Simulation summary

We ran DFT-LDA on Mg₄Sn₃ (Immm) and found that its density of states within about 0.2 eV of the Fermi energy is 0.388 states/eV per atom.

When a (110) surface slab of MgY₂Ag (about 10 Å thick, with cadmium in place of the outermost silver) is calculated with r2SCAN meta-GGA, the density of states within about 0.2 eV of the Fermi energy is 1.027 states/eV per atom.